Relaxed structures from a DFT study of these cases:
- tricarbonyl(trimethylenemethane)ruthenium adsorbed on a full inhibitor layer of isopropanol (bound by iPrOH → C3H7O* + ½ H2; 5.0 per nm²) on bare TiN(100)
- the reaction Ru(tmm)(CO)3 → Ru(tmm)(CO)2* + CO* (Ru(tmm)(CO)3 = tricarbonyl(trimethylenemethane)ruthenium) at a full inhibitor layer of isopropanol (bound by iPrOH → C3H7O* + ½ H2; 5.0 per nm²) on bare TiN(100)
- the reaction [C3H7O]* + Ru(tmm)(CO)3 → [C3H7O]Ru(tmm)(CO)2* + CO (Ru(tmm)(CO)3 = tricarbonyl(trimethylenemethane)ruthenium) at a full inhibitor layer of isopropanol (bound by iPrOH → C3H7O* + ½ H2; 5.0 per nm²) on bare TiN(100)
- tricarbonyl(trimethylenemethane)ruthenium adsorbed on a full inhibitor layer of isopropanol (bound by iPrOH → C3H7O* + ½ H2; 5.0 per nm²), less one molecule per cell, on bare TiN(100)
- the reaction Ru(tmm)(CO)3 → Ru(tmm)(CO)2* + CO* (Ru(tmm)(CO)3 = tricarbonyl(trimethylenemethane)ruthenium) at a full inhibitor layer of isopropanol (bound by iPrOH → C3H7O* + ½ H2; 5.0 per nm²), less one molecule per cell, on bare TiN(100)
- the reaction [C3H7O]* + Ru(tmm)(CO)3 → [C3H7O]Ru(tmm)(CO)2* + CO (Ru(tmm)(CO)3 = tricarbonyl(trimethylenemethane)ruthenium) at a full inhibitor layer of isopropanol (bound by iPrOH → C3H7O* + ½ H2; 5.0 per nm²), less one molecule per cell, on bare TiN(100)

They can include metastable forms and reference structures, such as a clean host or a free molecule. Learned potentials proposed many of the starting structures, and made any amorphous part.

A slab (C31H62N80O11RuTi80), relaxed in r2SCAN+rVV10 with the first 80 atoms held:
265
Lattice="13.3585 0 0 0 13.3585 0 0 0 27.5" pbc="T T F"
N 0 0 6
N 6.679 0 6
Ti 4.676 0.668 6
Ti 11.355 0.668 6
N 2.672 1.336 6
N 9.351 1.336 6
Ti 0.668 2.004 6
Ti 7.347 2.004 6
N 5.343 2.672 6
N 12.023 2.672 6
Ti 3.34 3.34 6
Ti 10.019 3.34 6
N 1.336 4.008 6
N 8.015 4.008 6
Ti 6.011 4.676 6
Ti 12.691 4.676 6
N 4.008 5.343 6
N 10.687 5.343 6
Ti 2.004 6.011 6
Ti 8.683 6.011 6
N 0 6.679 6
N 6.679 6.679 6
Ti 4.676 7.347 6
Ti 11.355 7.347 6
N 2.672 8.015 6
N 9.351 8.015 6
Ti 0.668 8.683 6
Ti 7.347 8.683 6
N 5.343 9.351 6
N 12.023 9.351 6
Ti 3.34 10.019 6
Ti 10.019 10.019 6
N 1.336 10.687 6
N 8.015 10.687 6
Ti 6.011 11.355 6
Ti 12.691 11.355 6
N 4.008 12.023 6
N 10.687 12.023 6
Ti 2.004 12.691 6
Ti 8.683 12.691 6
Ti 0 0 8.112
Ti 6.679 0 8.112
N 4.676 0.668 8.112
N 11.355 0.668 8.112
Ti 2.672 1.336 8.112
Ti 9.351 1.336 8.112
N 0.668 2.004 8.112
N 7.347 2.004 8.112
Ti 5.343 2.672 8.112
Ti 12.023 2.672 8.112
N 3.34 3.34 8.112
N 10.019 3.34 8.112
Ti 1.336 4.008 8.112
Ti 8.015 4.008 8.112
N 6.011 4.676 8.112
N 12.691 4.676 8.112
Ti 4.008 5.343 8.112
Ti 10.687 5.343 8.112
N 2.004 6.011 8.112
N 8.683 6.011 8.112
Ti 0 6.679 8.112
Ti 6.679 6.679 8.112
N 4.676 7.347 8.112
N 11.355 7.347 8.112
Ti 2.672 8.015 8.112
Ti 9.351 8.015 8.112
N 0.668 8.683 8.112
N 7.347 8.683 8.112
Ti 5.343 9.351 8.112
Ti 12.023 9.351 8.112
N 3.34 10.019 8.112
N 10.019 10.019 8.112
Ti 1.336 10.687 8.112
Ti 8.015 10.687 8.112
N 6.011 11.355 8.112
N 12.691 11.355 8.112
Ti 4.008 12.023 8.112
Ti 10.687 12.023 8.112
N 2.004 12.691 8.112
N 8.683 12.691 8.112
N 6.674 0.003 10.224
Ti 4.658 0.725 10.228
Ti 11.348 0.669 10.23
N 2.67 1.337 10.209
Ti 7.359 2.014 10.231
N 12.03 2.67 10.237
Ti 10.007 3.34 10.228
N 8.011 4.013 10.228
Ti 6.005 4.675 10.24
Ti 12.693 4.677 10.233
N 4.01 5.349 10.241
Ti 2.012 6.014 10.244
Ti 8.683 6.005 10.232
N 0.005 6.675 10.231
Ti 11.361 7.332 10.229
Ti 4.691 7.376 10.234
N 9.345 8.013 10.233
Ti 0.657 8.678 10.229
Ti 7.311 8.663 10.22
Ti 3.351 9.973 10.218
Ti 10.04 10.009 10.227
N 1.344 10.688 10.234
N 8.024 10.687 10.232
Ti 6.01 11.329 10.21
Ti 12.686 11.332 10.221
N 4.006 12.025 10.241
N 10.689 12.022 10.227
Ti 8.7 12.725 10.216
N 13.357 0.002 10.258
N 9.354 1.341 10.262
Ti 0.711 2.018 10.259
N 5.344 2.682 10.273
Ti 3.323 3.322 10.269
N 1.339 4.014 10.276
N 10.685 5.339 10.264
N 6.677 6.674 10.27
N 2.672 8.01 10.269
N 12.022 9.342 10.263
N 5.346 9.354 10.275
Ti 1.998 12.719 10.254
Ti 6.687 0.02 12.196
Ti 12.026 2.663 12.218
Ti 8.013 4.009 12.235
Ti 4.01 5.334 12.248
Ti -0.001 6.682 12.24
Ti 9.358 8.004 12.213
Ti 1.321 10.679 12.234
Ti 8.009 10.703 12.22
Ti 4.01 12.021 12.208
Ti 10.689 12.024 12.216
N 4.699 0.65 12.304
N 11.357 0.664 12.338
N 7.351 2 12.32
N 10.022 3.328 12.318
N 3.354 3.391 12.337
N 6.013 4.665 12.315
N 12.684 4.669 12.311
N 2.009 6.031 12.323
N 8.671 6.018 12.324
N 11.342 7.327 12.319
N 4.678 7.359 12.31
N 0.654 8.682 12.312
N 7.368 8.686 12.315
N 3.352 10.037 12.317
N 10.012 10.018 12.341
N 12.688 11.345 12.321
N 6.019 11.39 12.301
Ti 0.012 13.329 12.295
Ti 2.668 1.355 12.353
N 0.632 2.013 12.352
N 2.008 12.657 12.35
N 8.683 12.689 12.356
Ti 9.368 1.318 12.609
Ti 5.355 2.655 12.582
Ti 1.322 4.028 12.631
Ti 10.675 5.33 12.585
Ti 6.671 6.687 12.586
Ti 2.688 8.039 12.569
Ti 12.006 9.348 12.56
Ti 5.373 9.384 12.561
O 9.362 1.299 14.447
C 2.64 1.594 14.416
O 5.415 2.521 14.403
H 8.334 3.481 14.407
O 1.215 4.205 14.43
O 10.589 5.217 14.4
H 12.668 6.287 14.376
O 6.499 6.626 14.4
O 2.645 8.182 14.389
O 11.917 9.311 14.39
O 5.572 9.54 14.388
H 8.345 10.186 14.36
H 1.925 10.938 14.432
H 3.706 5.866 14.453
O 0.074 13.05 14.542
H 6.054 13.206 14.52
H 9.425 8.127 14.672
H 7.199 11.535 14.711
H 10.723 12.385 14.716
H 4.951 4.587 14.817
H 1.002 6.786 14.84
H 8.089 5.199 14.94
H 0.626 9.749 14.864
C 0.104 6.237 15.129
C 7.63 10.607 15.08
C 8.539 4.236 15.178
C 4.48 5.51 15.151
C 1.57 10.202 15.17
H 10.354 10.337 15.18
H 7.09 1.908 15.342
H 10.515 3.403 15.325
H 4.592 0.159 15.442
C 5.669 0.333 15.423
C 10.034 4.389 15.402
C 5.513 6.596 15.415
H 5.004 7.565 15.395
C 2.635 9.145 15.422
C 10.98 9.472 15.422
H 3.619 9.624 15.418
C 6.536 9.602 15.407
H 8.417 13.154 15.434
C 6.007 1.816 15.461
C 0.452 4.792 15.461
C 10.093 8.246 15.537
H 7.006 8.616 15.485
C 9.295 0.441 15.559
O 2.57 1.815 15.557
H 12.884 4.208 15.554
H 10.694 7.343 15.603
C 10.544 12.951 15.638
C 0.527 13.294 15.585
H 11.401 0.243 15.798
H 13.032 6.742 15.997
H 8.232 10.839 15.962
H 8.053 3.847 16.073
H 3.923 5.271 16.057
H 1.379 10.79 16.069
H 6.129 13.184 16.274
H 9.441 8.316 16.413
H 10.487 12.239 16.462
H 12.329 10.644 16.633
C 11.706 9.753 16.73
C 5.878 9.953 16.735
H 5.381 10.924 16.667
C 5.58 2.426 16.79
H 5.878 3.473 16.847
C 1.214 4.736 16.779
C 10.295 4.965 16.788
H 2.02 5.469 16.778
C 6.177 6.402 16.774
H 1.413 8.05 16.841
C 2.421 8.46 16.765
C 9.164 1.214 16.867
H 8.286 1.855 16.885
H 4.495 2.381 16.892
H 1.64 3.747 16.944
H 11.346 5.22 16.92
H 6.616 5.408 16.858
H 6.972 7.132 16.93
H 3.135 7.644 16.894
H 10.048 1.832 17.028
H 9.691 5.859 16.952
H 12.349 8.911 16.997
H 5.135 9.207 17.017
Ru 1.285 0.642 17.133
C 13.232 1.839 17.426
H 2.857 11.573 17.417
H 10.028 4.227 17.546
H 10.989 9.914 17.541
H 6.629 10.001 17.528
H 6.035 1.89 17.626
H 0.542 4.968 17.608
H 5.44 6.52 17.572
H 2.565 9.173 17.581
H 3.958 13.039 17.558
H 9.087 0.512 17.701
O 12.34 2.507 17.719
C 2.982 12.601 17.728
H 0.607 11.654 18.433
C 0.807 12.671 18.751
C 2.183 13.118 18.784
H 3.294 1.616 18.927
C 2.327 1.148 19.069
H 0.114 13.072 19.479
H 1.679 1.602 19.808
